Computed values

crystal, case, method, result
first intermediate in H3PO4-induced Ga–P bond rupture in water for a Ga(OH)2(H2O)–PH2 cluster representing GaP, "4 further explicit waters, etchant at 1 mol/L, a path on which the metal first binds the new group; at this point: with the bond whole and a new group other than water on the metal", B3LYP-D4/C-PCM, gallium–phosphorus separation along the bond to the leaving group 2.323 Å
"TS2 (Ga(OH)2(H2O)-PH2 + H3PO4, Ga–P cleavage, GaP cluster model, aq.)", "2 further explicit waters, etchant at 1 mol/L, a path on which the metal first binds the new group; at this point: 2 H transfers", B3LYP-D4/C-PCM, gallium–phosphorus separation along the bond to the leaving group 2.365 Å; absolute value of the imaginary frequency 1142 1/cm